Calculated properties

* tetragonal Ba2Pd4AuBi3 [P-4m2, No. 115]: HSE06 formation energy from the elements -0.74 eV atom⁻¹
* hexagonal NiAuPd3In [P-6m2, No. 187]: optPBE-vdW formation energy from the elements -0.15 eV atom⁻¹
* CrFe2Ni5 [I4/mmm]: PET-OMat-S (machine-learned potential) formation energy from the elements -0.02 eV atom⁻¹
* monoclinic In2Ga2S3Te [Pm, No. 6]: HSE06 (remark: doubtful: it includes the strain energy of another functional's geometry) formation energy from the elements -0.52 eV atom⁻¹